{"formula": "[FeCl4]2- (solvent: water)", "case": "tetrahedral, quintet", "xc": "ωB97M-V/SMD//B3LYP-D4 with no outer waters", "smallest Fe–Cl Wiberg bond index (WBI)": 0.31, "largest Fe–Cl Wiberg bond order": 0.32}